Simulation summary

RPBE gives a (011)-oriented surface of NaPtCu [Imma] a H adsorption energy (RPBE) of -0.54 eV, a ΔE_ads(OH) at the RPBE level of -0.35 eV and a ΔE(*H) − ΔE(*OH) (GGA-RPBE) of -0.19 eV.

RPBE gives Mo2GaAlGe2 [C2] (slab: large) a H adsorption energy (RPBE) of -0.39 eV, a N adsorption energy (RPBE) of -0.66 eV and a RPBE adsorption energy difference E_ads(H) − E_ads(N) of 0.27 eV.